Calculated properties

Experimentally, GaN (P63mc) has an electron affinity of 4.1 eV. At the GGA-PBE level, the (110) surface plane of zinc blende GaN (4.8 Å thick film) shows an electron affinity of 4.3 eV.

At the PBE+D3(BJ) level, a neutral vacancy on the tellurium sublattice (V_Te) (site 5 of 6) in BiSb3Te6 (Cm) (30 atoms per supercell, pure elements as reference) shows an energy of formation of 1.6 eV.

According to GGA-PBE, As substituting for S in wurtzite ZnS (P63mc) (1 in 18) has a cell parameter a of 3.845 angstrom, a c of 6.350 angstrom, an avg. dopant–NN distance (4 neighbors) of 2.420 angstrom and a relative change in volume per atom of 0.870 %.

According to AM05, GeSi2 (I-4m2) has a mean atomic volume of 21 Å^3/atom.

According to r²SCAN, a neutral vacancy on the palladium sublattice (V_Pd) (next to 12 Pd) in Pd7Li (Fm-3m) (in the palladium-rich limit, using a cell of 32 atoms) has an energy of formation of 1.5 eV.

According to GGA-PBE, the (010) surface plane of VTiO4 (Pmn2_1) (11.1 Å thick film) has a max. atomic spin moment ms of 0.974 μ_B.

At the PET-OMAD-S (machine-learned potential) level, the (100) surface plane of MoTiGe2Si2 (C2) (4.2 Å thick film) shows a γ_surf of 1.5 J m⁻².

According to MACE-MPA-0+D3(BJ) (machine-learned potential), P substituting for S (site 3 of 5) in Hf3ZrS5Se3 (Pm) (1 in 10) has an energy of substitution of 2.3 eV.